Crystal & Symmetry & System & Method & Volume per atom [Å3/atom] \\
\hline
Ba$_2$TiSnO$_6$ & Fm$\bar{3}$m & - & DFT (PBEsol) & 13.2 \\
HfWO$_5$ & Pm & -1% biaxial strain in the (001) plane & PET-OMat-S (machine-learned potential) & 13.1 \\